Calculations on a (001)-oriented film of Ga2 Ge4 Ir4 Sr1 (about 9 Å thick (on the ordered crystal's own axes), with Pb for the outermost Ge) with optB88-vdW yield a density of states within about 0.2 eV of the Fermi level of 0.396 states/eV per atom.
With GGA-PBEsol, we obtain for C3 Hf1 Zr2 [P-3m1, trigonal] a density of states within about 0.2 eV of the Fermi level of 0.149 states/eV per atom.
Calculations on the Ag1 Ba1 Si1 (001) surface [P213, cubic] (13.6 Å film) with DFT-LDA yield a density of states within about 0.2 eV of the Fermi level of 0.570 states/eV per atom.
Calculations on the Ag2 Ba3 Mg1 (110) surface [P4/mmm, tetragonal] (5.7 Å film) with r²SCAN+SOC yield a density of states within about 0.2 eV of the Fermi level of 0.942 states/eV per atom.
Calculations on the Cu4 Pd5 V1 (101) surface [P4/mmm, tetragonal] (11.8 Å film) with r2SCAN meta-GGA yield a density of states within about 0.2 eV of the Fermi level of 0.565 states/eV per atom, a spin polarisation near the Fermi level of 22.61 % and a largest spin moment on one atom of 1.915 μB.
Calculations on ZrMo2SiC4 [P3m1] with r²SCAN+rVV10 yield a density of states within about 0.2 eV of the Fermi level of 0.320 states/eV per atom.
Calculations on the As2 Gd1 Ni4 (001) surface [P42/mnm, tetragonal] (9.3 Å film) with GGA-PBEsol yield a density of states within about 0.2 eV of the Fermi level of 0.875 states/eV per atom, a spin polarisation near the Fermi level of -6.44 % and a largest spin moment on one atom of 6.947 μB.
With HSE06 hybrid DFT, we obtain for the (001) surface of WMo6 [I4/mmm] (11.0 Å film) a density of states within about 0.2 eV of the Fermi level of 0.706 states/eV per atom.
With r2SCAN meta-GGA, we obtain for the Fe7 Si1 (100) surface [I4/mmm, tetragonal] (3.9 Å film) a density of states within about 0.2 eV of the Fermi level of 0.754 states/eV per atom, a spin polarisation near the Fermi level of -38.70 % and a largest spin moment on one atom of 2.828 μB.
Calculations on the Cu2 Ni1 Sn4 (010) surface [C2/m, monoclinic] (6.2 Å film) with vdW-DF2 yield a density of states within about 0.2 eV of the Fermi level of 0.529 states/eV per atom.
Calculations on the Ni3 Ru1 Y4 (110) surface [P4/mmm, tetragonal] (11.8 Å film) with GGA-PBEsol yield a density of states within about 0.2 eV of the Fermi level of 0.714 states/eV per atom.
Calculations on Ir1 La1 P2 Ru1 [P4/nmm, tetragonal] with r²SCAN+SOC yield a density of states within about 0.2 eV of the Fermi level of 0.323 states/eV per atom.